Relaxed structures from a DFT study of interstitial Na at the Te core of the Frank partial of interstitial type in CdTe (F-43m)

They can include metastable forms and reference structures, such as a clean host or a free molecule. Learned potentials proposed many of the starting structures, and made any amorphous part.

The defect in the dipole's cell (Cd312NaTe312, charge +1), relaxed in r2SCAN:
625
Lattice="24.1519 -24.6526 0.0031 23.9229 24.6526 -0.1369 0 0 18.5481" pbc="T T T"
Cd 41.644 2.276 -0.099
Te 33.543 3.311 -0.067
Cd 28.038 4.223 -0.051
Cd 35.855 5.043 -0.064
Te 19.859 7.127 -0.055
Te 28.041 7.08 -0.084
Cd 22.591 8.001 -0.072
Cd 30.719 8.094 -0.11
Te 22.666 10.852 -0.09
Cd 17.382 12.168 -0.072
Cd 27.902 -18.428 -0.017
Te 27.916 -15.614 -0.023
Cd 30.604 -14.765 -0.012
Te 30.627 -11.95 -0.026
Cd 33.396 -11.349 -0.028
Cd 25.298 -10.854 -0.034
Te 33.355 -8.501 -0.031
Cd 12.046 -8.174 0
Te 25.338 -8.015 -0.04
Cd 36.131 -7.95 -0.016
Cd 28.041 -7.114 -0.034
Te 12.232 -5.328 0.017
Cd 6.73 -5.147 0.009
Te 36.081 -5.075 0.023
Te 28.103 -4.265 -0.032
Cd 30.845 -3.434 -0.022
Cd 22.649 -3.316 -0.043
Te 6.664 -2.318 0.036
Cd 3.999 -1.396 0.005
Te 22.626 -0.458 -0.038
Te 30.86 -0.549 0.006
Cd 17.166 0.335 -0.012
Cd 33.587 0.347 -0.016
Cd 25.35 0.453 -0.026
Te 16.984 3.339 0.036
Te 25.311 3.305 -0.045
Cd 19.757 4.247 -0.018
Te 8.982 5.201 -0.02
Te 11.839 8.345 -0.034
Cd 14.646 8.758 -0.024
Te 14.6 11.615 -0.038
Cd 12.002 -0.953 0.149
Cd 11.797 5.52 0.09
Cd 37.738 1.979 1.092
Na 14.188 1.091 1.873
Cd 40.493 -1.376 2.021
Te 43.114 -2.348 2.124
Cd 45.482 2.39 2.143
Cd 15.969 -7.621 2.249
Te 40.232 -5.817 2.186
Cd 42.981 -5.153 2.174
Te 16.083 -4.771 2.217
Te 40.35 1.408 2.217
Cd 32.137 4.272 2.246
Te 37.397 4.518 2.234
Cd 39.957 5.765 2.151
Te 23.958 7.072 2.25
Te 32.1 7.175 2.208
Cd 26.667 8.006 2.234
Cd 34.556 8.673 2.154
Te 26.721 10.856 2.212
Te 18.644 11.09 2.248
Te 34.68 11.522 2.174
Cd 21.377 11.869 2.229
Cd 29.388 11.872 2.194
Te 21.4 14.702 2.203
Te 29.44 14.729 2.183
Cd 24.091 15.596 2.195
Cd 32.025 15.928 2.174
Cd 16.074 16.022 2.22
Te 24.086 18.428 2.174
Cd 26.737 19.4 2.182
Cd 24.091 23.224 2.161
Te 24.195 -23.258 2.297
Te 21.376 -19.448 2.296
Te 29.181 -19.419 2.299
Cd 23.994 -18.423 2.296
Te 16.004 -16.07 2.3
Te 31.919 -15.737 2.299
Te 23.955 -15.599 2.292
Cd 18.602 -14.91 2.29
Cd 26.61 -14.635 2.295
Te 34.688 -12.416 2.288
Te 18.648 -12.076 2.283
Cd 13.283 -11.776 2.307
Te 26.628 -11.808 2.288
Cd 21.26 -10.935 2.282
Cd 29.328 -10.938 2.29
Te 37.417 -9.059 2.296
Te 13.426 -8.934 2.323
Te 21.309 -8.086 2.274
Te 29.36 -8.104 2.286
Cd 32.113 -7.372 2.285
Cd 23.979 -7.088 2.28
Te 8.178 -5.888 2.307
Cd 10.748 -4.657 2.316
Te 32.139 -4.505 2.296
Te 24.029 -4.238 2.275
Cd 18.587 -3.389 2.274
Cd 26.737 -3.324 2.287
Te 2.807 -2.414 2.333
Cd 7.993 -1.352 2.312
Te 34.886 -0.892 2.347
Te 18.521 -0.502 2.339
Te 26.755 -0.469 2.288
Cd 29.482 0.429 2.32
Cd 21.222 0.458 2.278
Te 7.763 1.45 2.333
Cd 5.118 2.422 2.312
Te 21.169 3.323 2.289
Te 29.438 3.294 2.269
Te 12.942 4.22 2.315
Cd 23.912 4.221 2.275
Cd 15.751 4.702 2.334
Cd 7.683 6.122 2.31
Te 15.863 7.57 2.291
Cd 18.63 8.243 2.269
Cd 10.556 9.401 2.298
Cd 13.328 12.735 2.287
Cd 34.92 -3.828 2.358
Te 10.762 -1.809 2.494
Cd 37.061 0.021 3.997
Te 14.671 -1.043 4.117
Te 39.039 -2.053 4.342
Cd 38.905 -4.838 4.502
Cd 14.704 -3.853 4.503
Cd 44.378 -1.417 4.455
Te 44.294 1.391 4.482
Te 41.383 5.074 4.48
Te 35.957 7.909 4.471
Cd 30.722 8.1 4.526
Cd 38.486 9.264 4.484
Te 22.674 10.858 4.546
Te 30.762 10.976 4.512
Cd 25.369 11.785 4.531
Cd 33.292 12.321 4.494
Te 25.413 14.628 4.51
Te 17.365 14.997 4.541
Cd 28.074 15.617 4.504
Cd 20.11 15.701 4.523
Te 20.119 18.519 4.493
Te 28.075 18.457 4.492
Cd 22.799 19.411 4.499
Te 22.855 22.24 4.487
Cd 25.408 -22.237 4.617
Te 25.278 -19.412 4.614
Cd 20.069 -18.524 4.624
Cd 27.908 -18.433 4.62
Te 19.999 -15.712 4.614
Te 27.917 -15.617 4.611
Cd 30.603 -14.762 4.608
Cd 22.628 -14.66 4.614
Te 14.691 -12.545 4.617
Te 30.627 -11.948 4.606
Te 22.628 -11.827 4.605
Cd 17.25 -11.263 4.602
Cd 33.397 -11.348 4.604
Cd 25.297 -10.854 4.608
Te 9.506 -9.485 4.63
Te 33.355 -8.5 4.602
Te 17.355 -8.415 4.582
Cd 12.034 -8.121 4.638
Te 25.337 -8.014 4.601
Cd 36.131 -7.949 4.62
Cd 19.936 -7.182 4.592
Cd 28.041 -7.113 4.606
Cd 6.764 -5.125 4.632
Te 19.985 -4.319 4.581
Te 28.101 -4.264 4.608
Cd 30.843 -3.434 4.611
Cd 22.657 -3.316 4.595
Te 6.742 -2.3 4.638
Cd 4.073 -1.397 4.642
Te 22.649 -0.458 4.584
Te 30.856 -0.548 4.646
Cd 33.582 0.348 4.625
Cd 25.366 0.457 4.604
Te 3.893 1.419 4.628
Cd 41.639 2.275 4.568
Te 25.318 3.309 4.593
Te 33.543 3.312 4.568
Te 16.991 3.357 4.606
Cd 28.042 4.228 4.586
Cd 19.752 4.252 4.603
Cd 35.851 5.052 4.571
Te 8.981 5.174 4.624
Cd 11.791 5.5 4.561
Te 19.869 7.134 4.589
Te 28.045 7.085 4.552
Cd 22.598 8.008 4.573
Te 11.839 8.335 4.62
Cd 14.644 8.759 4.609
Te 14.599 11.616 4.606
Cd 17.381 12.168 4.567
Te 12.171 -5.28 4.664
Te 36.08 -5.074 4.661
Cd 17.061 0.358 4.729
Cd 8.895 2.377 4.711
Cd 11.99 -1.013 5.003
Te 11.669 1.841 4.963
Cd 37.715 1.99 5.668
Cd 40.473 -1.377 6.66
Te 40.223 -5.813 6.822
Cd 42.972 -5.154 6.812
Te 16.065 -4.716 6.831
Te 43.091 -2.349 6.765
Cd 45.538 2.383 6.799
Cd 39.943 5.768 6.79
Te 32.101 7.176 6.845
Cd 34.556 8.674 6.792
Te 26.727 10.862 6.85
Te 34.685 11.522 6.808
Cd 29.394 11.881 6.831
Te 21.404 14.692 6.839
Te 29.451 14.737 6.819
Cd 24.095 15.591 6.829
Cd 32.028 15.96 6.809
Te 24.109 18.424 6.81
Cd 26.761 19.405 6.817
Cd 24.126 23.236 6.796
Te 21.389 -19.454 6.938
Te 29.203 -19.404 6.937
Cd 24.005 -18.428 6.938
Te 16 -16.067 6.943
Te 31.907 -15.714 6.937
Te 23.963 -15.603 6.931
Cd 18.594 -14.899 6.93
Cd 26.62 -14.643 6.935
Te 34.688 -12.407 6.922
Te 18.643 -12.063 6.928
Cd 13.289 -11.776 6.93
Te 26.631 -11.814 6.925
Cd 21.257 -10.929 6.923
Cd 29.33 -10.942 6.925
Te 37.415 -9.053 6.935
Te 13.441 -8.934 6.933
Te 21.304 -8.08 6.917
Te 29.364 -8.106 6.922
Cd 15.962 -7.573 6.891
Cd 32.113 -7.357 6.913
Cd 23.976 -7.085 6.919
Te 32.145 -4.493 6.93
Te 24.024 -4.235 6.92
Cd 18.604 -3.4 6.894
Cd 26.733 -3.32 6.926
Cd 8.138 -1.423 6.907
Te 18.603 -0.516 6.936
Te 26.746 -0.466 6.935
Cd 21.284 0.483 6.901
Te 40.301 1.404 6.855
Te 21.17 3.34 6.922
Te 29.44 3.293 6.906
Cd 23.912 4.229 6.909
Cd 32.139 4.272 6.883
Te 37.388 4.508 6.867
Cd 7.707 6.151 6.925
Te 23.969 7.078 6.889
Te 15.812 7.497 6.927
Cd 26.676 8.013 6.872
Cd 18.589 8.218 6.901
Cd 10.54 9.406 6.921
Te 18.631 11.069 6.884
Cd 21.367 11.856 6.863
Cd 13.329 12.743 6.926
Cd 16.073 16.026 6.857
Te 24.259 -23.246 6.976
Te 8.186 -5.858 6.953
Cd 10.72 -4.526 6.984
Cd 34.927 -3.814 6.995
Te 2.842 -2.408 6.961
Te 34.907 -0.876 6.98
Cd 29.475 0.428 6.961
Te 7.663 1.381 6.981
Cd 5.054 2.442 6.968
Cd 15.932 4.557 6.981
Te 13.001 4.717 7.181
Te 10.84 -1.743 7.395
Te 12.017 2.13 7.678
Te 14.592 -0.908 8.649
Cd 37.066 0.034 8.662
Te 39.034 -2.052 8.989
Cd 9.238 2.483 8.975
Cd 38.905 -4.838 9.143
Cd 14.669 -3.752 9.081
Cd 44.378 -1.422 9.084
Te 44.271 1.385 9.097
Te 41.38 5.076 9.112
Te 35.96 7.909 9.108
Cd 38.482 9.279 9.124
Te 30.76 10.975 9.149
Cd 33.292 12.314 9.126
Te 25.42 14.633 9.147
Cd 28.082 15.624 9.136
Te 20.123 18.521 9.125
Te 28.096 18.466 9.131
Cd 22.804 19.407 9.122
Te 22.854 22.234 9.1
Te 19.998 -15.712 9.245
Cd 22.627 -14.66 9.245
Te 30.624 -11.951 9.247
Te 22.632 -11.828 9.239
Cd 33.383 -11.319 9.218
Cd 17.241 -11.239 9.242
Cd 25.3 -10.853 9.241
Te 33.352 -8.477 9.234
Te 17.34 -8.386 9.223
Te 25.341 -8.014 9.235
Cd 19.931 -7.173 9.234
Cd 28.044 -7.112 9.239
Te 12.226 -5.332 9.246
Te 19.962 -4.309 9.233
Te 28.105 -4.264 9.243
Cd 30.847 -3.435 9.249
Cd 22.642 -3.315 9.236
Te 22.627 -0.456 9.244
Cd 17.078 0.325 9.221
Cd 41.618 2.278 9.186
Te 25.319 3.306 9.226
Te 33.542 3.313 9.207
Cd 28.043 4.226 9.222
Cd 19.755 4.257 9.249
Cd 35.851 5.049 9.207
Te 9.03 5.237 9.248
Te 19.866 7.135 9.217
Te 28.045 7.083 9.191
Cd 22.596 8.011 9.204
Cd 30.721 8.099 9.164
Te 22.675 10.861 9.183
Te 14.619 11.634 9.239
Cd 25.371 11.79 9.167
Cd 17.399 12.18 9.205
Te 17.375 15.006 9.175
Cd 20.12 15.705 9.156
Cd 25.497 -22.236 9.307
Te 25.299 -19.414 9.254
Cd 20.068 -18.524 9.254
Cd 27.932 -18.442 9.264
Te 27.922 -15.625 9.257
Cd 30.605 -14.766 9.268
Te 14.684 -12.528 9.256
Te 9.508 -9.494 9.256
Cd 12.047 -8.166 9.252
Cd 36.132 -7.943 9.26
Cd 6.776 -5.084 9.277
Te 36.08 -5.069 9.298
Te 6.78 -2.256 9.267
Cd 4.102 -1.387 9.266
Te 30.861 -0.548 9.282
Cd 33.588 0.349 9.258
Cd 25.351 0.453 9.255
Te 17.021 3.328 9.303
Te 11.847 8.493 9.299
Cd 14.678 8.773 9.257
Te 3.996 1.433 9.357
Cd 11.79 5.731 9.643
Cd 37.717 1.988 10.349
Cd 13.736 -0.985 11.184
Cd 40.483 -1.376 11.297
Cd 42.981 -5.153 11.447
Te 43.102 -2.349 11.401
Cd 45.486 2.389 11.416
Cd 39.949 5.771 11.426
Cd 34.558 8.675 11.427
Te 34.685 11.525 11.444
Cd 32.039 15.945 11.437
Te 24.096 18.421 11.443
Cd 26.746 19.397 11.437
Cd 24.111 23.216 11.419
Te 21.31 -8.085 11.548
Cd 15.942 -7.523 11.522
Te 40.231 -5.809 11.459
Te 15.99 -4.652 11.462
Cd 10.787 -4.582 11.535
Cd 18.566 -3.408 11.55
Te 10.905 -1.711 11.525
Cd 8.056 -1.197 11.522
Cd 21.209 0.464 11.55
Te 40.319 1.406 11.496
Te 29.438 3.293 11.544
Cd 23.923 4.222 11.546
Cd 32.137 4.272 11.521
Te 37.389 4.521 11.507
Cd 15.609 4.576 11.526
Te 23.96 7.074 11.524
Te 32.102 7.176 11.481
Cd 26.669 8.011 11.508
Cd 18.585 8.206 11.532
Te 26.725 10.861 11.486
Te 18.635 11.062 11.52
Cd 21.366 11.855 11.5
Cd 29.392 11.881 11.468
Te 21.402 14.691 11.475
Te 29.453 14.739 11.455
Cd 24.092 15.589 11.463
Cd 16.084 16.031 11.493
Te 24.197 -23.268 11.569
Te 21.388 -19.449 11.569
Cd 24.009 -18.427 11.567
Te 16 -16.064 11.577
Te 31.917 -15.759 11.573
Te 23.957 -15.602 11.565
Cd 18.596 -14.9 11.562
Cd 26.61 -14.634 11.564
Te 34.678 -12.302 11.565
Te 18.646 -12.065 11.552
Cd 13.287 -11.767 11.577
Te 26.631 -11.808 11.561
Cd 21.261 -10.933 11.556
Cd 29.33 -10.934 11.562
Te 37.426 -9.044 11.571
Te 13.435 -8.92 11.58
Te 29.362 -8.101 11.56
Cd 32.112 -7.364 11.559
Cd 23.981 -7.088 11.554
Te 8.231 -5.866 11.565
Te 32.142 -4.498 11.57
Te 24.027 -4.238 11.55
Cd 34.923 -3.821 11.633
Cd 26.737 -3.324 11.562
Te 2.827 -2.419 11.561
Te 34.892 -0.885 11.621
Te 18.491 -0.513 11.567
Te 26.754 -0.469 11.569
Cd 29.482 0.428 11.597
Te 8.263 1.603 11.56
Cd 5.506 2.384 11.566
Te 21.182 3.326 11.553
Te 12.831 3.984 11.572
Te 5.052 5.185 11.573
Cd 7.682 6.086 11.577
Te 15.825 7.487 11.556
Cd 10.508 9.548 11.572
Cd 13.342 12.748 11.56
Cd 37.068 0.025 13.273
Cd 11.815 5.707 13.524
Te 39.039 -2.053 13.624
Cd 44.382 -1.422 13.723
Te 44.274 1.385 13.74
Te 41.382 5.075 13.75
Te 35.957 7.912 13.746
Te 22.859 22.234 13.741
Cd 25.496 -22.24 13.832
Te 17.338 -8.391 13.829
Cd 6.773 -5.112 13.848
Cd 38.907 -4.838 13.778
Te 19.972 -4.322 13.85
Te 6.774 -2.275 13.797
Te 14.557 -0.981 13.804
Te 3.998 1.426 13.779
Cd 41.621 2.275 13.838
Te 33.543 3.313 13.844
Te 17.015 3.392 13.831
Cd 35.849 5.055 13.847
Te 28.043 7.081 13.825
Cd 22.595 8.012 13.843
Cd 30.72 8.096 13.799
Te 11.848 8.475 13.842
Cd 38.483 9.274 13.76
Te 22.672 10.861 13.821
Te 30.759 10.972 13.785
Cd 25.368 11.788 13.804
Cd 17.397 12.175 13.834
Cd 33.292 12.311 13.764
Te 25.414 14.631 13.783
Te 17.373 15.001 13.813
Cd 28.075 15.621 13.769
Cd 20.118 15.702 13.794
Te 20.121 18.518 13.764
Te 28.085 18.465 13.755
Cd 22.802 19.406 13.762
Te 25.295 -19.418 13.881
Cd 20.069 -18.526 13.889
Cd 27.924 -18.436 13.877
Te 19.999 -15.713 13.879
Te 27.918 -15.621 13.877
Cd 30.601 -14.761 13.871
Cd 22.626 -14.659 13.883
Te 14.687 -12.533 13.892
Te 30.623 -11.947 13.881
Te 22.63 -11.827 13.877
Cd 33.382 -11.315 13.907
Cd 17.242 -11.243 13.862
Cd 25.299 -10.853 13.879
Te 9.498 -9.492 13.902
Te 33.353 -8.474 13.886
Cd 12.033 -8.154 13.89
Te 25.34 -8.014 13.874
Cd 36.134 -7.943 13.894
Cd 19.932 -7.188 13.865
Cd 28.044 -7.113 13.881
Te 12.156 -5.286 13.914
Te 36.081 -5.068 13.936
Te 28.104 -4.264 13.882
Cd 14.708 -3.894 13.86
Cd 30.847 -3.435 13.889
Cd 22.649 -3.317 13.865
Cd 4.084 -1.395 13.861
Te 22.625 -0.459 13.861
Te 30.86 -0.549 13.922
Cd 33.587 0.349 13.902
Cd 17.197 0.494 13.905
Cd 25.35 0.453 13.879
Te 25.314 3.305 13.871
Cd 28.04 4.224 13.862
Cd 19.783 4.271 13.861
Te 9.043 5.242 13.909
Te 19.862 7.143 13.859
Cd 14.677 8.763 13.857
Te 14.617 11.624 13.876
Cd 11.756 -1.476 14.126
Cd 9.196 2.489 14.125
Cd 37.712 1.991 14.949
Te 12.001 2.1 15.571
Cd 40.482 -1.377 15.936
Te 43.101 -2.35 16.038
Cd 45.544 2.382 16.035
Te 13.014 4.681 16.003
Cd 24.131 23.233 16.045
Te 40.225 -5.815 16.096
Cd 42.974 -5.155 16.084
Te 40.3 1.403 16.135
Te 37.389 4.511 16.141
Cd 39.945 5.77 16.061
Te 32.099 7.174 16.119
Cd 26.667 8.001 16.144
Cd 34.556 8.672 16.068
Te 26.715 10.85 16.123
Te 34.682 11.521 16.083
Cd 21.36 11.85 16.14
Cd 29.383 11.859 16.105
Te 21.398 14.687 16.114
Te 29.42 14.714 16.094
Cd 24.09 15.588 16.102
Cd 31.999 15.903 16.084
Cd 16.074 16.024 16.129
Te 24.102 18.422 16.079
Cd 26.752 19.404 16.071
Te 24.267 -23.248 16.167
Te 21.389 -19.456 16.202
Te 29.192 -19.398 16.209
Cd 24.004 -18.428 16.196
Te 15.999 -16.065 16.215
Te 31.902 -15.714 16.202
Te 23.962 -15.604 16.198
Cd 18.595 -14.902 16.194
Cd 26.618 -14.641 16.2
Te 34.688 -12.408 16.201
Te 18.642 -12.066 16.179
Cd 13.283 -11.769 16.208
Te 26.63 -11.813 16.197
Cd 21.256 -10.931 16.195
Cd 29.329 -10.941 16.203
Te 37.416 -9.057 16.206
Te 13.424 -8.924 16.21
Te 21.304 -8.082 16.187
Te 29.365 -8.106 16.199
Cd 15.968 -7.607 16.168
Cd 32.114 -7.356 16.207
Cd 23.976 -7.087 16.19
Te 8.103 -5.914 16.212
Te 16.059 -4.753 16.161
Te 32.147 -4.491 16.21
Te 24.023 -4.237 16.186
Cd 18.591 -3.431 16.17
Cd 26.733 -3.322 16.198
Te 2.853 -2.407 16.187
Cd 7.78 -1.356 16.223
Te 18.55 -0.528 16.187
Te 26.743 -0.468 16.203
Cd 29.473 0.426 16.233
Cd 21.251 0.466 16.183
Te 7.658 1.442 16.184
Cd 5.016 2.45 16.172
Te 21.154 3.328 16.196
Te 29.438 3.291 16.182
Cd 23.902 4.218 16.186
Cd 32.138 4.271 16.159
Cd 15.943 4.54 16.208
Cd 7.695 6.153 16.222
Te 23.958 7.068 16.159
Te 15.796 7.479 16.2
Cd 18.58 8.208 16.179
Cd 10.535 9.406 16.209
Te 18.623 11.059 16.159
Cd 13.33 12.739 16.194
Cd 10.693 -4.802 16.284
Cd 34.929 -3.811 16.271
Te 34.914 -0.873 16.259
Te 10.53 -1.949 16.491
Te 14.699 -1.027 17.943
Cd 37.072 0.033 17.949
Te 39.041 -2.056 18.264
Te 11.605 1.871 18.294
Cd 38.907 -4.842 18.419
Cd 44.394 -1.421 18.354
Te 44.298 1.387 18.353
Te 41.385 5.074 18.381
Te 35.959 7.904 18.383
Cd 38.48 9.275 18.398
Te 30.758 10.97 18.424
Cd 25.362 11.778 18.442
Cd 33.291 12.311 18.403
Te 25.4 14.621 18.424
Te 17.366 14.996 18.449
Cd 28.06 15.605 18.417
Cd 20.112 15.702 18.43
Te 28.044 18.446 18.405
Te 20.123 18.52 18.399
Cd 22.803 19.412 18.394
Te 22.875 22.241 18.366
Cd 25.412 -22.234 18.53
Te 25.274 -19.411 18.524
Cd 20.07 -18.523 18.52
Te 19.998 -15.711 18.513
Cd 22.628 -14.662 18.516
Te 14.678 -12.532 18.529
Te 22.629 -11.829 18.511
Cd 17.25 -11.28 18.508
Te 9.5 -9.495 18.535
Te 17.361 -8.432 18.482
Cd 19.933 -7.175 18.507
Te 19.971 -4.309 18.501
Cd 14.739 -3.79 18.5
Te 3.899 1.422 18.53
Cd 8.813 2.417 18.51
